DFT results

Within DFT (PBEsol), a Mn_Mg center in hexagonal MgMoN2 (P63/mmc, no. 194) (doped with 12.5% manganese) is found to have a net spin moment of the cell of 5 μB and a largest spin moment on one atom of 3.898 μB.
A C_N center (site 3 of 4) in tetragonal Sc6InN7 (I4/mmm, no. 139) (doped with 14.3% carbon) was studied in SCAN+rVV10 (remark: doubtful), where its net spin moment of the cell equals 0.308 μB and its largest spin moment on one atom equals 0.079 μB.